Simulation summary

formula, space group, case, functional, remark, energy of substitution [eV]
rhombohedral bismuth(III) telluride, R-3m, "substitutional tantalum on the bismuth site (Ta_Bi), substitution level 1/14", GGA-PBEsol, doubtful: it includes the strain energy of another functional's geometry, 0.9
Cd7S2Se3Te2, Cm, "substitutional iodine on the tellurium site (I_Te) (site 1 of 2), substitution level 1/6", PET-MAD-S 1.6 (machine-learned potential), -, 0.0